{"formula": "monoclinic HfO2", "sg": "P21/c, monoclinic", "case": "hydrogen-titanium pair (H_{i}–Ti_{Hf}), charge 0, spin 1/2, about C1 symmetry, nucleus: Hf with 7 O at 2.04 to 2.24 Å, 3.51 Å from the atom with the most spin", "xc": "r²SCAN on HSE06 geometries", "remark": "hardly checked against measurements for such a metal; the isotropic part lacks core polarization", "isotropic hyperfine coupling constant of ¹⁷⁷Hf [MHz]": 5.31, "dipolar ¹⁷⁷Hf hyperfine coupling constant T (A∥ = a_iso + 2T) [MHz]": 0.17}